First-principles data

Calculations on Li2Be3GeN4 (C2/m, monoclinic) with r2SCAN yield a formation energy of -0.9 eV per atom.
Calculations on CsNi2F6 (Fd-3m, cubic) with r²SCAN+U yield a formation energy of -2.4 eV per atom.
Calculations on CsSc(CO3)2 (R-3m, rhombohedral) with r2SCAN yield a formation energy of -2.3 eV per atom.
With r2SCAN, we obtain for Li5TlS4 (R-3m, rhombohedral) a formation energy of -1.2 eV per atom.
With r2SCAN, we obtain for lead bismuth oxybromide (Cmcm, orthorhombic) a formation energy of -1.3 eV per atom.
Calculations on Cs2CrGeCl6 (I4/mmm, tetragonal) with r²SCAN+U+rVV10 yield a formation energy of -1.6 eV per atom.
With PBE0, we obtain for magnesium silicofluoride (Fm-3m, cubic) a formation energy of -3.5 eV per atom.
With r²SCAN+rVV10, we obtain for PaCoGeH2 (P-6m2, hexagonal) a formation energy of -0.4 eV per atom.